Calculated properties

Within HISS, amorphous In-Ga-Sn-Zn oxide (In:Ga:Sn:Zn = 2:1:1:2) (remark: a learned potential made the glass; not checked against measurements; larger cells give narrower gaps) is found to have a calculated gap with tail states of 3.20 eV.
Within HISS, amorphous indium-zinc oxide with a cation ratio of In:Zn = 5:1 (remark: a learned potential made the glass; larger cells give narrower gaps) is found to have a calculated gap with tail states of 2.76 eV.
Within PBEsol on r2SCAN+rVV10 cells, hydrogenated amorphous silicon carbonitride (SiCN:H) with 39% H (remark: the glass is a bond-switching model) is found to have a calculated gap with tail states of 3.52 eV.
amorphous InGaZnO with metal composition In:Ga:Zn = 3:1:1 in atomic ratio was studied in DD-PBE0 (remark: a learned potential made the glass; larger cells give narrower gaps), where its calculated gap with tail states equals 3.00 eV.
Within DD-RSH-CAM (Thomas-Fermi range), amorphous tin-zinc oxide with a cation ratio of Sn:Zn = 2:1 (remark: a learned potential made the glass; not checked against measurements; this method's gaps are too wide, to judge by measurements on In-Ga-Zn oxides; larger cells give narrower gaps) is found to have a calculated gap with tail states of 3.85 eV.
Within DD-PBE0, amorphous In-Ga-Zn oxide (In:Ga:Zn = 1:3:6) (remark: a learned potential made the glass; larger cells give narrower gaps) is found to have a calculated gap with tail states of 3.70 eV.
Within DFT-HSE06, amorphous In-Ga-Zn oxide (In:Ga:Zn = 1:3:2) (remark: a learned potential made the glass; this method's gaps are too narrow, to judge by measurements; larger cells give narrower gaps) is found to have a calculated gap with tail states of 2.83 eV.
amorphous gallium-zinc oxide with a cation ratio of Ga:Zn = 5:1 was studied in DD-PBE0 (remark: a learned potential made the glass; larger cells give narrower gaps), where its calculated gap with tail states equals 4.72 eV.
amorphous indium-germanium oxide with a cation ratio of In:Ge = 5:1 was studied in DFT-HSE06 (remark: a learned potential made the glass; not checked against measurements; this method's gaps are too narrow, to judge by measurements on In-Ga-Zn oxides; larger cells give narrower gaps), where its calculated gap with tail states equals 2.22 eV.
Within DD-RSH-CAM (Thomas-Fermi range), amorphous indium-yttrium oxide with a cation ratio of In:Y = 5:1 (remark: a learned potential made the glass; not checked against measurements; this method's gaps are too wide, to judge by measurements on In-Ga-Zn oxides; larger cells give narrower gaps) is found to have a calculated gap with tail states of 3.82 eV.
Within DFT-r2SCAN, amorphous gallium-zinc oxide with a cation ratio of Ga:Zn = 1:5 (remark: a learned potential made the glass; this method's gaps are too narrow, to judge by measurements; larger cells give narrower gaps) is found to have a calculated gap with tail states of 1.33 eV.
Within HISS, amorphous InGaZnO with metal composition In:Ga:Zn = 3:2:1 in atomic ratio (remark: a learned potential made the glass; larger cells give narrower gaps) is found to have a calculated gap with tail states of 3.34 eV.
amorphous In-Zn oxide (In:Zn = 1:2) was studied in DD-PBE0 (remark: a learned potential made the glass; larger cells give narrower gaps), where its calculated gap with tail states equals 2.72 eV.
amorphous In-Al oxide (In:Al = 2:1) was studied in DFT-HSE06 (remark: a learned potential made the glass; not checked against measurements; this method's gaps are too narrow, to judge by measurements on In-Ga-Zn oxides; larger cells give narrower gaps), where its calculated gap with tail states equals 2.67 eV.
Within DFT-HSE06, amorphous InGaZnO with metal composition In:Ga:Zn = 1:2:1 in atomic ratio (remark: a learned potential made the glass; this method's gaps are too narrow, to judge by measurements; larger cells give narrower gaps) is found to have a calculated gap with tail states of 2.73 eV.
Within DD-PBE0, amorphous indium-gallium oxide with a cation ratio of In:Ga = 1:2 (remark: a learned potential made the glass; larger cells give narrower gaps) is found to have a calculated gap with tail states of 3.95 eV.